compound & space group & system & functional & remark & result \\
\hline
AlBSb2 & R3m & (11-20) surface, 6.0 Å film & WC & - & density of states within about 0.2 eV of the Fermi energy 0.225 states/eV per atom \\
TiSi & Cmmm & - & revPBE & - & density of states within about 0.2 eV of the Fermi energy 0.604 states/eV per atom; Fermi velocity averaged over the Fermi surface 4.417 10⁵ m/s \\
Ni$_{2}$Cu$_{3}$ & C2/m & - & DFT (PBEsol) & doubtful & density of states within about 0.2 eV of the Fermi energy 0.745 states/eV per atom \\
CaMg$_{2}$ & - & slab model of the (10$\bar{1}$0) surface, ≈11 Å thick, Ca → Y substitution at the outermost Ca sites & DFT (PBEsol) & doubtful & density of states within about 0.2 eV of the Fermi energy 0.906 states/eV per atom \\
MoNi & - & (001) film, about 11 Å thick ({001} on the underlying tetragonal axes), with Mn for the outermost Mo & WC & - & density of states within about 0.2 eV of the Fermi energy 1.177 states/eV per atom; spin polarisation in the vicinity of the Fermi level -11.54 %; maximum spin magnetic moment on a single atom 3.848 μ_B \\
WAl$_{4}$ (110) surface & I4/m & film thickness 13.9 Å & DFT (PBE) & - & density of states within about 0.2 eV of the Fermi energy 0.586 states/eV per atom \\
Li & Fm-3m & - & DFT-LDA & - & density of states within about 0.2 eV of the Fermi energy 0.498 states/eV per atom; Fermi velocity averaged over the Fermi surface 7.773 10⁵ m/s \\
ZrNi & - & slab model of the (010) surface, with a thickness of about 10 Å & DFT (PBE) & - & density of states within about 0.2 eV of the Fermi energy 0.914 states/eV per atom \\